First-principles data

1. Rb2NaRhCl6 in P-3m1, (10-10) surface, 12.0 Å film: SG4 ionization potential (IP) 5.0 eV
2. Cu9Zr2Y in No. 166, neutral Cu vacancy (site 3 of 3), supercell size: 36 atoms: r2SCAN (remark: doubtful: the average over energy may be far from the value at the Fermi level itself, and can even change the other way) density of states N(E) averaged over approximately E_F ± 0.4 eV 0.657 states/eV per atom
3. Cu3Zn in I4/mmm, Ga substituting for Zn, 1 in 9: PBEsol density of states N(E) averaged over approximately E_F ± 0.4 eV 0.288 states/eV per atom
4. VTi3C2Sb2 in No. 156, (11-20) face, 8.0 Å slab: HSE06 density of states N(E) averaged over approximately E_F ± 0.2 eV 0.272 states/eV per atom
5. AuI in Cmme, S substituting for I, 1 in 16: LDA (remark: doubtful: it includes the strain energy of another functional's geometry) substitution energy 1.2 eV
6. Rh2BaF12 in No. 2, neutral F vacancy (site 5 of 6), supercell size: 30 atoms: rVV10 net spin magnetic moment per cell 7 μB, maximum site-projected spin moment 0.957 μB
7. PdZrHfMg in No. 99, (110) face, 6.9 Å slab: MGGAC density of states N(E) averaged over approximately E_F ± 0.2 eV 0.852 states/eV per atom
8. Be2MgS3 in No. 9: HSE06 atomic volume 17 A^3/atom
9. SnY2N in No. 194: PBEsol density of states N(E) averaged over approximately E_F ± 0.4 eV 0.342 states/eV per atom
10. ZnNi12Cr3 in No. 123: LDA density of states N(E) averaged over approximately E_F ± 0.4 eV 1.251 states/eV per atom, near-E_F spin polarization 51.19 %, maximum site-projected spin moment 2.043 μB
11. LaZn2As2, (10-11) film, about 10 Å thick (on the ordered crystal's own axes), with Mg for the outermost Zn: HSEsol+SOC density of states N(E) averaged over approximately E_F ± 0.2 eV 0.359 states/eV per atom
12. beta-GaSe, Ti atom occupying a Ga lattice site, 1-in-16 replacement: rVV10 substitution energy 0.4 eV
13. CaSr4O5 in No. 87, (110) face, 16.9 Å slab: HSE06 surface energy γ 0.9 J/m2
14. 1T-PtSe2 in P-3m1, Hf substituting for Pt, 1 in 9: r²SCAN+rVV10 density of states N(E) averaged over approximately E_F ± 0.4 eV 0.077 states/eV per atom
15. stannite SnZnCu2S4, Cr atom occupying a Zn lattice site, 1-in-5 replacement: PBEsol+DMFT largest screened d-shell local moment in the paramagnetic phase 4.442 μB, highest instantaneous on-site magnetic moment of the d electrons 4.511 μB
16. Cd2ZnMg3S3Se3 in No. 8: HSE06 calculated band-gap energy 2.7 eV
17. Ba2SbH in No. 129: RS-DDH calculated band-gap energy 1.2 eV
18. AlZr3CN in No. 164, neutral Zr vacancy (next to 3 C), supercell size: 36 atoms: LDA density of states N(E) averaged over approximately E_F ± 0.4 eV 0.445 states/eV per atom
19. Sn7In6 in No. 166: PBEsol E_f 0.1 eV per atom
20. AlGa2N3 in No. 6, Hg atom occupying an Al lattice site (site 2 of 2), 1-in-8 replacement: PBEsol substitution energy 6.7 eV
21. UCoSn in P-62m, (10-10) surface, 12.0 Å film: PBEsol density of states N(E) averaged over approximately E_F ± 0.2 eV 1.859 states/eV per atom, near-E_F spin polarization 71.77 %
22. InAgSe2 in No. 160, (11-20) face, 8.6 Å slab: HSE03 (remark: doubtful: this k-mesh is coarse for a metal) EA 4.6 eV
23. ZrS3 in No. 11, Lu atom occupying a Zr lattice site, 1-in-8 replacement: HSE06+D3(BJ) calculated largest spacing between adjacent energy levels near the Fermi level 1.541 eV, calculated gap between the highest occupied and lowest unoccupied levels 0.194 eV, net spin magnetic moment per cell 0.999 μB, maximum site-projected spin moment 0.121 μB; vs observed: undoped ZrS3 (ZrSe3 type, P21/m): optical gap 2.2 eV (optical absorption)
24. BiIn2Au2 in No. 36, (100) face, 8.6 Å slab: r2SCAN surface energy γ 0.6 J/m2
25. Ba2CN2Br2 in No. 12, (010) face, 11.5 Å slab: PBEsol EA 1.5 eV
26. orthorhombic Cu2GeSe3 in No. 44, Bi atom occupying a Se lattice site (next to 3 Cu and 1 Ge), 1-in-15 replacement: r2SCAN substitution energy 1.8 eV
27. Al4Pd2LaSi in No. 129, Sn atom occupying a Si lattice site, 1-in-4 replacement: WC density of states N(E) averaged over approximately E_F ± 0.4 eV 0.363 states/eV per atom
28. Ag3ScAs2O8 in No. 12, N atom occupying an O lattice site (site 1 of 3), 1-in-16 replacement: PBEsol (remark: doubtful: the moment doesn't fit the electron count, so bands are partly filled on this k-mesh) net spin magnetic moment per cell 0.898 μB, maximum site-projected spin moment 0.227 μB
29. Ni5Rh6 in No. 2: MACE-MPA-0 (machine-learned potential) atomic volume 13 A^3/atom
30. Ti3Zr5N8 in No. 35: r2SCAN a-axis length 6.319 Å, b-axis lattice constant 8.950 Å, c-axis length 6.316 Å
31. PdPt2Se6 in No. 162: HSE06+D3(BJ) density of states N(E) averaged over approximately E_F ± 0.2 eV 0.149 states/eV per atom
32. YRu4Sn6 in I-42m, (001) surface, 4.9 Å film: HSE06 electron work function 4.6 eV